First-principles data

4H-SiC [P63mc], As on Si's site next to Mg on Si's site, 4H polytype, charge 0, spin 1/2, on the quasi-cubic site of Si and the quasi-cubic site of Si, about C1 symmetry, nucleus: Si with 4 C at 1.85 to 1.89 Å, 1.85 Å from the atom with the most spin, the higher in isotropic coupling's size of 2 such by DD-PBE0 on HSE06 geometries (remark: the isotropic part lacks core polarization) => ²⁹Si a_iso 26.6 MHz, axial component b of the ²⁹Si hyperfine tensor (A∥ = a + 2b) 0.43 MHz
diamond cubic silicon, (Au(Si)–Sb(Si)) defect complex, charge -1, spin 1/2, about Cs symmetry, nucleus: Si with 4 Si at 2.36 to 2.37 Å, 5.89 Å from the atom with the most spin, mean of 2 alike by HSE (remark: the isotropic part lacks core polarization) => ²⁹Si a_iso -32.6 MHz, axial component b of the ²⁹Si hyperfine tensor (A∥ = a + 2b) -4.27 MHz